PBE0-1/3 run on VNO (space group I4_1md) finished: computed energy gap = 2.6 eV
HSE06 run on Zn3RuFe2 (space group P4/mmm) (remark: doubtful: the cell isn't fully relaxed) finished: computed energy gap = 0.0 eV
HSE06 run on HP-clinoenstatite MgSiO3, P = 8 GPa finished: computed energy gap = 6.9 eV; vs measured: MgSiO3 (enstatite, Pbca) at ambient pressure: band gap 8.8 eV (300 K, normal-incidence specular reflectance)
WC run on MnRuRhGe (space group F-43m) finished: computed energy gap = 0.0 eV
HSE06 run on GaInAlBSbAs3 (space group Pm) finished: computed energy gap = 0.8 eV
HSE06 run on CdPb6Te7 (space group I4/mmm) finished: computed energy gap = 0.9 eV
SCAN0 run on Cs2SiS3 (space group C2/m), -1.5% uniaxial deformation along [010] finished: computed energy gap = 5.0 eV
HISS run on Ta3Ti3Si4 (space group Amm2) finished: computed energy gap = 0.0 eV
HSE06 run on ZrPt2O6 (space group P-31m) finished: computed energy gap = 3.1 eV
DD-PBE0 run on In2Bi2S5O (space group P1), (010) plane strained biaxially by -2.25% finished: computed energy gap = 1.8 eV
BEEF-vdW run on AlAgAu2 (space group R-3m) finished: computed energy gap = 0.0 eV
HSE06 run on Ga2O3 (space group Pnnm), lattice parameters set to Al2O3 values finished: computed energy gap = 3.4 eV; vs measured: unstrained Ga2O3 (C2/m): band gap 4.9 eV (direct)